SiSb4Se7 (space group P-3m1) was studied in r²SCAN+rVV10, where its modulus of rigidity (Hill average) equals 24.54 GPa, its Young's modulus E in the Hill approximation equals 60.51 GPa, its elastic modulus C11 equals 96.35 GPa, its elastic modulus C12 equals 25.23 GPa and its elastic modulus C13 equals 20.52 GPa.